DFT results

(01-12)-oriented YAuO<sub>2</sub> surface (space group No. 166)
functional: r2SCAN
valence band maximum below the vacuum level: 5.31 eV

(1 0 0)-oriented Ag<sub>2</sub>SiS<sub>3</sub> surface (space group No. 44)
functional: r2SCAN+rVV10
valence band maximum below the vacuum level: 5.74 eV

(1 0 -1)-oriented BaSnP<sub>2</sub>S<sub>6</sub> surface (space group No. 4)
functional: r2SCAN
valence band maximum below the vacuum level: 5.88 eV

(1 0 0)-oriented α-manganese selenide surface
functional: r2SCAN
valence band maximum below the vacuum level: 4.87 eV